Computed values

rhombohedral CaZnAsI (R-3m, No. 166) / LDA / enthalpy of formation -1.18 eV/atom
trigonal CdSb2 (P-3m1, No. 164) / r2SCAN (remark: doubtful) / average vF 8.116 10⁵ m/s